Simulation summary

When In-doped wurtzite CdS (P6₃mc) with 6.25% of the Cd sites replaced by In (1.2×10²¹ cm⁻³) (periodic doping, neutral charge state, lattice vectors held at pristine r2SCAN+rVV10 values, SOC off) is calculated with TASK on r²SCAN geometries (remark: not checked against measurements; its carriers are neither clearly free nor bound), the mean energy of the majority-spin In s level in the conduction band (above the valence band edge) is 3.27 eV, the bottom of the majority-spin In s level in the conduction band (above the valence band edge) is 2.53 eV, the top of the majority-spin In s level in the conduction band (above the valence band edge) is 3.57 eV, the filling of the majority-spin In s level in the conduction band is 70 % and the share on In of the majority-spin In s level in the conduction band is 35 %.